MgCu4O5 (space group I-4m2) was studied in PET-OMat-S (machine-learned potential), where its minimum optical phonon frequency ω_min at the Γ point (imaginary modes negative) equals 66.18 cm⁻¹.
Within PET-OMAD-S (machine-learned potential), orthorhombic ScBN2 (space group Pna21) (at a pressure of 5 GPa) is found to have an average volume per atom of 8.8 Å³ per atom.